First-principles data

SnSiO4 in Cmmm, (001) biaxial strain, ε∥ = +1%, ε⊥ = 0
functional: PBE0@PBE
calculated direct band gap: 4.500 eV

Rb4Cu3CoF12 in Amm2
functional: PBE+U
net spin moment: 0.10 μB per atom

KNaH2Te2 in Pm, +3.6% uniaxial strain along [010]
functional: GLLB-SC
calculated direct band gap: 4.333 eV

CaZnAsI in P3m1
functional: PET-MAD-S 1.6+D3(BJ) (machine-learned potential)
remark: without LO-TO splitting
top zone-centre optical mode: 280 cm^-1

InGaSeTe, nanosheet, biaxially strained in plane by -1.2%
functional: AM05
remark: doubtful
ionization energy: 4.77 eV

CePd2Si2 in I4/mmm, -2.4% biaxial strain parallel to (001)
functional: PW91
electronic density of states at the Fermi level N(EF): 1.280 states/eV per atom

CdRh2O4 spinel, fixed ZnRh2O4 cell
functional: DFT (PBE)
lowest optical phonon frequency at Γ (imaginary shown as negative): 129.3 cm^-1
signed birefringence (nε − nω): 0.000

Hf3NbC2N2 in Cm, [001] axis strained by -4.5%, remaining dimensions unchanged
functional: DFT (PBE)
remark: doubtful
energy relative to the unstrained structure: 40.72 meV atom⁻¹

Pb3STe2 in I4/mmm
functional: PET-MAD-S 1.6 (machine-learned potential)
formation energy per atom: -0.54 eV/atom

γ-germanium nitride
functional: DFT (PBEsol)
remark: doubtful
calculated direct band gap: 2.137 eV

niobium phosphide in I41md
functional: DFT (PBEsol)
lowest optical phonon frequency at Γ (imaginary shown as negative): 187.7 cm^-1

ideal β-cristobalite GeO2 in Fd-3m
functional: r2SCANh
calculated direct band gap: 4.201 eV
measured: GeO2 (rutile, P42/mnm): band gap = 4.68 eV